Simulation summary

Ca1 Na1 Sb1 in No. 189 / r2SCAN+rVV10 / density ρ: 3.59 g/cm^3 / decomposition energy ΔE_d (compound minus competing phases): -30 meV/atom / cohesive energy E_c: 3.00 eV atom⁻¹
SrAl2C2 in P63/mmc / DFT (r2SCAN) / density ρ: 3.91 g/cm^3 / cohesive energy E_c: 5.06 eV atom⁻¹
W3Mo3Ga2 in P4mm / DFT (r2SCAN) / density ρ: 13.11 g/cm^3 / decomposition energy ΔE_d (compound minus competing phases): 99 meV/atom / cohesive energy E_c: 5.82 eV atom⁻¹ / density of states at the Fermi energy: 0.65 per eV per atom
K2 O7 Zn6 in No. 136 / r2SCAN+rVV10 / density ρ: 5.04 g/cm^3 / decomposition energy ΔE_d (compound minus competing phases): 2 meV/atom / cohesive energy E_c: 3.76 eV atom⁻¹